Simulation summary

According to r²SCAN+rVV10, the point defect V_Si^0 in orthorhombic ZnZr2Si (Amm2) (supercell size: 28 atoms) has an electronic density of states near the Fermi level (within about 0.4 eV) of 0.700 states/eV per atom.
At the PBEsol level, hexagonal Ni3V (P63/mmc) shows an electronic density of states near the Fermi level (within about 0.2 eV) of 0.868 states/eV per atom, a modulus of rigidity (Hill average) of 106.8 GPa, a VRH-averaged elastic modulus E of 279.3 GPa, a C11 of 422.1 GPa, a C12 of 169.3 GPa and a C13 of 139.4 GPa.
At the PET-OMat-S (machine-learned potential) level, monoclinic Nb3TaSe3S3 (Pm) shows a polycrystalline shear wave velocity of 2.400 km s⁻¹ and a Debye temperature (elastic) of 295.4 K.
According to HSE06, the (001) surface of monoclinic AuNb4 (C2/m) (10.8-Å-thick slab) has a WF of 3.7 eV.